Simulation summary

Within r²SCAN, Sc<sub>8</sub>As<sub>3</sub>Te<sub>4</sub>S (space group R-3m) is found to have a wavelength (dip in reflectance) of 470 nm and a reflectance (dip in reflectance) of 29 %. Within r²SCAN, BaIrGe<sub>3</sub> (space group I4mm) is found to have a wavelength (dip in reflectance) of 470 nm and a reflectance (dip in reflectance) of 40 %. HfTi2NiCu2Al3 (space group Amm2) was studied in r²SCAN, where its wavelength (dip in reflectance) equals 450 nm and its reflectance (dip in reflectance) equals 46 %. Within r²SCAN, CaNiAl3 (space group P21/m) is found to have a wavelength (dip in reflectance) of 470 nm and a reflectance (dip in reflectance) of 51 %.